Relaxed structures from a DFT study of Al on Si's site next to Ga on Si's site in SiO2 (P3221)

They can include metastable forms, forms that only their symmetry keeps from distorting, and reference structures, such as a clean host or a free molecule. Many lattices were held, and may come from another functional. Learned potentials proposed many of the starting structures, and made any amorphous part.

A supercell with the defect (1 Al, 1 Ga, 96 O and 46 Si atoms, charge -1, net moment 1 μB), relaxed in HSE06:
144
Lattice="-12.2981 4.2602 0 -2.4596 -12.7805 0 7.3788 4.2602 10.8321" pbc="T T T"
Si -6.047 -10.515 0
Si -11.009 -2.05 0.004
Si -1.169 -2.004 0
Si -8.567 2.278 0.011
O -4.595 -10.3 0.649
O -6.946 -5.989 0.569
O -2.158 -6.002 0.599
O -11.755 -5.838 0.552
O -7.101 2.497 0.639
O -9.569 -1.777 0.669
O -4.651 -1.776 0.65
O -12.024 2.494 0.662
O -7.104 -2.514 1.144
O -4.622 1.798 1.146
O -9.32 -6.877 1.152
O -4.558 -6.757 1.189
O -12.024 -2.542 1.156
O -2.191 -2.486 1.153
O -9.568 1.776 1.173
O -2.143 -11.056 1.359
Si -6.032 -6.507 1.79
Si -1.191 -6.548 1.772
Si -8.546 -2.265 1.818
Si -3.641 -2.263 1.811
Si -11.03 1.974 1.821
Si -6.078 2.028 1.789
Si -3.622 -10.789 1.856
Al -10.825 -6.636 1.904
O -11.624 -8.055 2.382
O -6.577 -7.88 2.433
O -1.729 -7.923 2.41
O -11.536 0.553 2.399
O -6.568 0.64 2.443
O -9.042 -3.632 2.488
O -4.135 -3.647 2.467
O -1.768 0.627 2.471
O -6.006 3.15 2.944
O -3.647 -9.647 3.012
O -5.999 -5.399 2.966
O -1.109 -5.439 2.952
O -3.589 -1.158 2.986
O 1.278 -1.244 3.049
O -8.438 -1.122 2.953
O -10.904 -5.41 3.088
Si -7.522 -8.496 3.585
Si -2.639 -8.538 3.594
Si -5.07 -4.265 3.628
Si -0.17 -4.292 3.581
Si -7.497 0.011 3.6
Si -2.656 -0.016 3.637
Si -10.06 4.21 3.581
Si -9.974 -4.261 3.657
O -8.455 -7.355 4.237
O -3.522 -7.364 4.25
O -1.086 -3.126 4.211
O -8.43 1.148 4.249
O -10.877 -3.084 4.29
O -5.998 -3.125 4.281
O -3.594 1.103 4.312
O 1.317 1.09 4.265
O -1.683 -9.164 4.735
O -6.55 -0.615 4.746
O -4.136 3.639 4.742
O -4.148 -4.891 4.793
O 0.751 -4.877 4.769
O -8.992 -4.836 4.817
O -1.691 -0.642 4.77
O -9.112 3.64 4.769
Si -8.525 -6.251 5.415
Si -3.613 -6.272 5.424
Si 1.302 -6.234 5.439
Si -6.069 -1.991 5.43
Si -1.146 -2.023 5.39
Si 1.281 2.234 5.39
Si -8.533 2.286 5.389
Si -3.641 2.268 5.425
O -7.078 2.592 6.009
O -7.067 -6.067 6.07
O -2.17 -6.011 6.084
O -4.621 -1.774 6.099
O 0.303 -1.785 6.051
O -9.565 -1.685 6.111
O -2.189 2.501 6.077
O 2.73 2.474 6.053
O -2.15 -2.539 6.539
O -4.615 -6.828 6.559
O 0.288 -6.762 6.579
O 2.786 -2.499 6.558
O -7.11 -2.448 6.567
O -4.652 1.809 6.594
O 0.275 1.778 6.57
O -7.092 6.023 6.554
Si -6.061 -6.577 7.22
Si -1.158 -6.51 7.236
Si -3.588 -2.31 7.222
Si 1.333 -2.263 7.2
Si -6.125 2.048 7.192
Si -1.173 2.005 7.229
Si 3.754 2.006 7.203
Si -8.544 -2.203 7.251
O -4.069 -3.724 7.819
O 0.855 -3.669 7.824
O -6.713 0.672 7.765
O -1.692 -7.878 7.892
O 3.241 -7.859 7.869
O -1.676 0.619 7.874
O 3.259 0.636 7.889
O -4.14 4.83 7.867
O 3.834 3.147 8.342
O -5.959 -5.471 8.375
O -1.052 -5.387 8.386
O 3.818 -5.365 8.427
O -3.478 -1.207 8.397
O 1.396 -1.134 8.355
O -6.06 3.132 8.385
O -1.098 3.128 8.386
Si 2.312 -8.509 9.012
Si -5.064 -4.272 8.983
Si -0.085 -4.254 8.997
Si -2.572 -0.042 9.046
Si 2.298 0.018 9.028
Si -7.591 0.115 9.011
Si -5.083 4.234 9.033
Si -0.174 4.273 9.042
O -6.014 -3.111 9.48
O -0.98 -3.066 9.588
O 3.723 -2.976 9.56
O 1.343 1.167 9.635
O 1.373 -7.388 9.683
O -3.525 1.087 9.686
O -5.996 5.385 9.686
O -1.117 5.401 9.692
O -4.148 -4.868 10.181
O 0.836 -4.874 10.167
O -1.612 -0.629 10.197
O 3.197 -0.549 10.244
O -6.662 -0.314 10.221
O -4.154 3.582 10.175
O 0.761 3.648 10.2
O 5.698 3.622 10.16
Si -1.052 -2.016 10.818
Si 3.747 -1.957 10.812
Ga -6.146 -1.918 10.793
Si 1.276 2.257 10.823
